First-principles data

## wurtzite GaN (P6_3mc, hexagonal), point defect Cu_Ga, neutral defect with 2 unpaired electrons
DFT-HSE06 results
remark: its small supercell probably lowers the symmetry; rough, as its electronic state depends on the k-points
on-site force constant of Cu (softest direction): 8.1 eV/Å²
on-site force constant of Cu (intermediate direction): 9.2 eV/Å²
on-site force constant of Cu (stiffest direction): 13.7 eV/Å²